Calculated properties

Q: What does a mean-field microkinetic model on r2SCAN+rVV10//rev-vdW-DF2 (worse than guessing on published processes) give for thermal ALD of TaN on N-terminated ε-TaN(10-11) from TaBr5, then (CH3)3CNH2 (doses: 10 Pa for 2 s then 100 Pa for 10 s, with 5 s purges) (remark: this model missed its lab check; the model lacks some of a nitride's states, so a lack of growth may be false; no growth of TaN; that may be false, as this functional puts deposition too far uphill)?
A: The net N growth per cycle (100 °C) is 0.00 atoms/nm² and the net Ta growth per cycle (100 °C) is 0.00 atoms/nm².

Q: What does a mean-field microkinetic model on optB88-vdW//rev-vdW-DF2 (worse than guessing on published processes) give for thermal ALD of TiN on N/Ti-terminated TiN(100) from Ti(CH3)2Cp2, then NH3 (doses: 10 Pa for 2 s then 100 Pa for 10 s, with 5 s purges) (remark: this model missed its lab check; the model lacks some of a nitride's states, so a lack of growth may be false; the model has no sink for the precursor's carbon, so any that stays limits growth; self-limited growth)?
A: The net N growth per cycle (300 °C) is 0.50 atoms/nm² and the net Ti growth per cycle (300 °C) is 0.50 atoms/nm².